Calculated properties

Within r²SCAN, H at the (10-11)[1-210] symmetric tilt grain boundary in hcp Ru (1.52 solute atoms per nm²) (remark: this method missed its lab check) is found to have a lowest segregation energy E_seg,min with respect to the most stable solute site in bulk Ru (negative if bound) of -0.06 eV.